Calculations on Y3ScO6 [R-3] with r²SCAN (on a learned potential's structures, which DFT didn't relax again where its forces were small, with any size correction from that potential's own relaxations) yield an oxygen vacancy migration energy of 0.89 eV.

Calculations on K2NiF4-type Ba2ZrO4 (ion: O, by: vacancy, directions: 1) with r²SCAN (on a learned potential's structures, which DFT didn't relax again where its forces were small, with any size correction from that potential's own relaxations) yield an oxygen vacancy migration energy of 0.78 eV.